Simulation summary

formula, space group, case, functional, formation enthalpy [eV]
WSSe, "P-6m2, no. 187", "neutral Va(Se) center, 24-atom cell, from the pure elements", PBE+D3(BJ), 2.85